Computed values

HSE06 gives vacant O site near the boundary between non-crystalline ZrO$_{2}$ and non-crystalline Al$_{2}$O$_{3}$ (distance to interface 2 = 5.6 Å, in a-ZrO$_{2}$, Zr coordination number 3) (remark: one site in one model; this method missed its lab check) an isotropic Zr-91 hyperfine coupling of the atom with the most spin (charge state +1) of -80.2 MHz.
HSE06 gives V_O near the orthorhombic Hf$_{0.5}$Zr$_{0.5}$O$_{2}$(100)/amorphous SiO$_{2}$ interface (depth 3.0 Å into o-Hf$_{0.5}$Zr$_{0.5}$O$_{2}$ measured from interface 2, 2 Hf + 1 Zr coordination) (remark: one site in one model; this method missed its lab check) an isotropic Zr-91 hyperfine coupling of the atom with the most spin (charge state +1) of -118.7 MHz.